- CoNiAl$_{2}$ in Pmm2, (1 1 0) slab, thickness t = 4.3 Å: PET-OMat-S (machine-learned potential) E$_{surf}$ 1.29 J/m²
- Ta2W2CN3 in Imm2, (100) surface, 5.8 Å film: r2SCAN E$_{surf}$ 3.11 J/m²
- Zr4CAs4 in I4/mmm, (100) surface, 9.3 Å film: SevenNet-0 (machine-learned potential) E$_{surf}$ 0.63 J/m²
- V$_{3}$B$_{2}$ in P4/mbm, (1 0 0) slab, thickness t = 5.7 Å: LDA (remark: doubtful: it includes the strain energy of another functional's geometry) E$_{surf}$ 4.48 J/m²
- Sc2AlN3 in Immm, (001) surface, 9.2 Å film: PBE E$_{surf}$ 2.51 J/m²
- BeNi in Pm-3m, (1 1 0) slab, thickness t = 7.3 Å: SevenNet-0 (machine-learned potential) E$_{surf}$ 2.10 J/m²
- ordered Ga$_{0.5}$Al$_{0.5}$N in Cm, (0 1 0) slab, thickness t = 4.8 Å: PET-OMat-S+D3(BJ) (machine-learned potential) E$_{surf}$ 2.44 J/m²
- YPd2Sb2 in P4/nmm, (100) surface, 4.5 Å film: PBE E$_{surf}$ 0.55 J/m²
- ZrNb$_{3}$ in Cmmm, (0 1 0) slab, thickness t = 4.8 Å: PBEsol E$_{surf}$ 2.04 J/m²
- wurtzite ZnSe in P63mc, (10-10) surface, 13.8 Å film: MACE-MPA-0 (machine-learned potential) E$_{surf}$ 0.28 J/m² [observed: ZnSe (F-43m): surface energy 0.6 J/m² ((110) face, fracture energy, fracture experiments)]
- RuFe in Pm-3m, (1 1 0) slab, thickness t = 6.3 Å: PBE E$_{surf}$ 2.33 J/m²
- GaAlNAs in P3m1, (11-20) slab, thickness t = 3.5 Å: PBE E$_{surf}$ 0.03 J/m²
- Sb4Se3Te3 in C2/m, (010) surface, 8.3 Å film: r2SCAN (remark: doubtful: it includes the strain energy of another functional's geometry) E$_{surf}$ 0.19 J/m²
- ordered Ga$_{0.5}$In$_{0.5}$P$_{0.5}$Sb$_{0.5}$ in R3m, (11-20) slab, thickness t = 4.2 Å: PBE (remark: doubtful: it includes the strain energy of another functional's geometry) E$_{surf}$ 0.38 J/m²
- hexagonal close-packed Pb, (0001) slab, thickness t = 14.6 Å: WC E$_{surf}$ 0.46 J/m² [observed: Pb (Fm-3m): mean surface energy 0.56 J/m² (generally measured just below the melting point)]
- KNaTe in Pnma, (001) surface, 4.6 Å film: MACE-MPA-0 (machine-learned potential) E$_{surf}$ 0.24 J/m²